DFT results

Task: estimate the spin-polarised G₀W₀@r2SCAN (with r2SCAN+U's spin-orbit coupling added) result for CuAlF6 in R-3 (start: r²SCAN).
Answer: fundamental gap from one-shot GW on top of r2SCAN with SOC included 4.37 eV, splitting between majority- and minority-spin CBMs in r²SCAN-based G0W0 with spin-orbit interaction 6.00 eV and r2SCAN+G0W0+SOC separation between the conduction band edge and the lowest unoccupied d state 0.00 eV

Task: estimate the spin-polarised G₀W₀@r2SCAN (with PBEsol+U's spin-orbit coupling added) result for Li₂FeO₄ (lithium iron oxide) in Fd3̄m (start: r²SCAN).
Answer: fundamental gap from one-shot GW on top of r2SCAN with SOC included 2.38 eV, splitting between majority- and minority-spin CBMs in r²SCAN-based G0W0 with spin-orbit interaction 0.00 eV and r2SCAN+G0W0+SOC separation between the conduction band edge and the lowest unoccupied d state 0.00 eV